First-principles data

Q: What does optB88-vdW give for a potassium substitutional on strontium (K_Sr) in SrCa2ZnN (Pmmm, No. 47) (1 in 6) (remark: doubtful: it includes the strain energy of another functional's geometry)?
A: The substitution energy is 1.39 eV.

Q: What does r2SCAN+rVV10 give for SnGeS3 (P21/c)?
A: The mean spacing of the layers is 7.032 Å.

Task: estimate the HSE06 result for the (101) surface plane of palladium monosulfide (P42/mmc, No. 131) (15.1 Å film).
Answer: theoretical smallest direct gap 1.124 eV
Measurements on bulk PdS (P42/m) find a band gap of 1.6 eV.

Q: What does r2SCAN give for Pd7Al3 (C2/m)?
A: The volume is 14.4 Å³ per atom.

Q: What does HSE06 give for the (110) surface of La2InGa (Fm-3m) (16.2 Å film) (remark: doubtful: it includes the strain energy of another functional's geometry)?
A: The surface energy is 0.86 J/m².

Q: What does r2SCAN give for a neutral strontium-site vacancy (V_Sr) in Sr2Pt6BP (R-3m, No. 166) (30-atom cell)?
A: The density of states within about 0.4 eV of the Fermi level is 0.321 states/eV per atom.

Task: estimate the r2SCAN result for a (100)-oriented slab of cobalt distannide (about 13 Å thick, with Zr for the outermost Sn).
Answer: density of states within about 0.2 eV of the Fermi level 0.668 states/eV per atom

Task: estimate the PBEsol result for a mercury substitutional on silver (Hg_Ag) in Ca5Ag2Cd (Fmmm, No. 69) (1 in 8).
Answer: density of states within about 0.4 eV of the Fermi level 0.735 states/eV per atom

Task: estimate the vdW-DF result for a neutral copper-site vacancy (V_Cu) in AgCu2I4 (P-42m, No. 111) (28-atom cell).
Answer: density of states within about 0.4 eV of the Fermi level 0.909 states/eV per atom

Q: What does HSE06 give for the (101) surface plane of Sc6C2Bi3 (I4/mmm, No. 139) (13.0 Å film)?
A: The theoretical band gap is 0.00 eV.

Q: What does MACE-MPA-0 (machine-learned potential) give for Li substituting for Au (next to 9 Au and 3 Cu) in Au5Cu (P-62m) (1 in 30)?
A: The substitution energy is -1.17 eV.

Q: What does HISS+SOC give for the (001) surface plane of AgS2 (Pa-3, No. 205) (15.3 Å film)?
A: The density of states within about 0.2 eV of the Fermi level is 0.390 states/eV per atom.